Simulation summary

Calculations on the Sc_Ta + Ta_Sc antisite pair in Sc4TaRh5 in P4/mmm (charge: 0) with DFT (r2SCAN) yield an energy to exchange two nearby atoms of -0.22 eV. With r²SCAN+rVV10, we obtain for the Zn2MnTe3 (010) surface in Cc (ZnMnTe2-terminated, with ZnMnTe2 beneath, from the bulk band edges) an ionization energy of 5.6 eV. With hybrid DFT (HSE06), we obtain for the orthorhombic Ba2SiO4 (001) surface (Ba-terminated, with 2 O beneath, from the bulk band edges) an electron affinity of -1.4 eV. With DFT (r2SCAN), we obtain for the Ho6Co2Al (011) surface in Immm (Ho-terminated, with Ho2Co beneath) a work function of 3.0 eV. With DFT (r2SCAN), we obtain for the BaCrN3 (10-1) surface in P2_1/m (N-terminated, with Ba beneath) a moment within spheres of topmost atoms (Cr) of 0.28 μB. Calculations on O_i in TiSnO3 in P2_1/m with hybrid DFT (HSE06) yield a transition level above valence band (0/-2) of 1.74 eV and a transition level below conduction band (0/-2) of 1.35 eV. Calculations on the (111) surface of TiMnIrGe in F-43m (ending in Mn over Ge, from the bulk band edges) with DFT (r2SCAN) yield an ionization energy of 3.3 eV. With DFT (r2SCAN), we obtain for the YZnAsO (001) surface in P4/nmm (terminated by half a plane of Zn, with As beneath) an outer atoms move out from slab middle (Zn) of -0.79 Å. With DFT (r2SCAN), we obtain for neutral V_F in Ba2NF in R-3m (F-rich) a formation energy of 6.3 eV. Calculations on Cu on Mg's site in MgSO4 in Cmcm with r²SCAN with HSE06 band edges yield a transition level above valence band (+1/0) of 0.97 eV, a transition level below conduction band (+1/0) of 6.82 eV, a transition level above valence band (0/-1) of 3.95 eV and a transition level below conduction band (0/-1) of 3.84 eV. Calculations on a configurationally random alloy of Sb2S2.688Se0.312 in Pnma with r²SCAN+rVV10 yield a mean nearest neighbour distances (Sb–S) of 2.57 Å and a mean nearest neighbour distances (Sb–Se) of 2.70 Å. With hybrid DFT (HSE06), we obtain for I_Te in NaCl-type SrTe a transition level above valence band (+1/0) of 2.40 eV and a transition level below conduction band (+1/0) of 0.05 eV. Calculations on the LiErSe2 (10-14) surface in R-3m (LiErSe2-terminated, with LiErSe2 beneath) with DFT (r2SCAN) yield a surface energy of 0.5 J/m². With DFT (r2SCAN), we obtain for the Mg4VN4 (221) surface in P-1 (N-terminated, with MgVN beneath) an outer atoms move out from slab middle (N) of -0.35 Å. Calculations on V_Na in NaPrO2 in I4_1/amd (in the growth that favours it most) with r²SCAN with HSE06 band edges (remark: further charges may be stable) yield a formation energy with Fermi level in mid gap of 0.32 eV. With r²SCAN+rVV10, we obtain for the YSc2In3Te6 (131) surface in C2/m (terminated by 2 Te, with YSc2In3Te2 beneath) a tensile surface stress averaged over directions of 0.3 N/m. Calculations on interstitial La in La(CN2)Cl in P21/m with r²SCAN with HSE06 band edges yield a zero phonon line (hole capture at charge +2) of 2.90 eV, a relaxation energy (hole capture at charge +2) of 0.50 eV, a mean phonon energy (hole capture at charge +2) of 59 meV, a lower bound on the Huang Rhys factor (hole capture at charge +2) of 8.5, a classical barrier to nonradiative capture (hole capture at charge +2) of 2.90 eV and an emission peak if radiative (hole capture at charge +2) of 2.40 eV. With r²SCAN with HSE06 band edges, we obtain for Ti_Ta in Li2TaNbO6 in R3 (in the growth that favours it most) (remark: further charges may be stable) a formation energy with Fermi level in mid gap of 0.41 eV. With hybrid DFT (HSE06), we obtain for Cl_O in C10H6N2O4 in P-1 (site 2i at 0.29 0.43 0.92) a transition level above valence band (+1/0) of 0.61 eV and a transition level below conduction band (+1/0) of 2.22 eV. With r²SCAN+rVV10, we obtain for the K2PdAs2 (010) surface in Cmcm (K-terminated, with 2 As beneath, from the bulk band edges) an ionization energy of 1.9 eV. Calculations on the (101) surface of Sr2FeO4 in I4/mmm (ending in half a plane of FeO over O) with DFT (r2SCAN) yield a work function of 4.5 eV. With DD-RSH-CAM, we obtain for interstitial Ni in rhombohedral BaTiO3 in R3m (remark: further charges may be stable) a zero phonon line (hole capture at charge +1) of 3.44 eV, a relaxation energy (hole capture at charge +1) of 1.62 eV, a mean phonon energy (hole capture at charge +1) of 64 meV, a lower bound on the Huang Rhys factor (hole capture at charge +1) of 25.1, a classical barrier to nonradiative capture (hole capture at charge +1) of 0.51 eV and an emission peak if radiative (hole capture at charge +1) of 1.82 eV. With DFT (r2SCAN), we obtain for the SrZn11 (110) surface in I4_1/amd (terminated by half a plane of SrZn, with 2 Zn beneath) a work function of 3.7 eV. Calculations on the K2CuP4O12 (010) surface in Cc (terminated by 2 O, with 2 P beneath) with DFT (r2SCAN) yield a filled surface states above valence top of 0.16 eV, an empty surface states below conduction bottom of 1.08 eV and a tensile surface stress averaged over directions of 0.4 N/m.